DFT results

(OH + H)/Si(100)-(2×1) (1 OH and 1 H per dimer, all OH on the same side of the row), tricarbonyl(trimethylenemethane)ruthenium adsorbed, cell footprint 1.18 nm² / ωB97M-V//r2SCAN+rVV10 (remark: not checked against measurements) / molecular adsorption energy (negative if bound): -0.61 eV
bare W(110) surface, tetrakis(dimethylamido)hafnium adsorbed on a full inhibitor layer of 1-hexene (bound by BuCHCH2 → C6H11* + ½ H2; 3.4 per nm²), less one molecule per cell,, cell footprint 1.48 nm² / r2SCAN+rVV10 (remark: not checked against measurements) / molecular adsorption energy (negative if bound): -0.94 eV
bare Ir(111) surface, HfCl4 adsorbed on a full inhibitor layer of (dimethylamino)trimethylsilane (bound by SiMe3(NMe2) → SiC5H14N* + ½ H2; 1.9 per nm²), cell footprint 1.59 nm² / r2SCAN+rVV10 (remark: not checked against measurements; the inhibitors move aside, over an unknown barrier) / molecular adsorption energy (negative if bound): -1.14 eV
pristine (100) surface of TiN, W(CO)6 adsorbed on a full inhibitor layer of aniline (bound by aniline → C6H6N* + ½ H2; 4.5 per nm²), cell footprint 1.78 nm² / r2SCAN+rVV10 (remark: not checked against measurements; its electronic state is in doubt) / molecular adsorption energy (negative if bound): -0.32 eV